Simulation summary

omega-phase titanium, -1.5% uniaxial deformation along [0001] by optB88-vdW => N(E) within ~0.2 eV of EF 1.056 states/eV per atom, avg. Fermi velocity vF 2.128 10⁵ m/s, strain energy 2.736 meV atom⁻¹, uniaxial stress σ (positive in tension) -3.484 GPa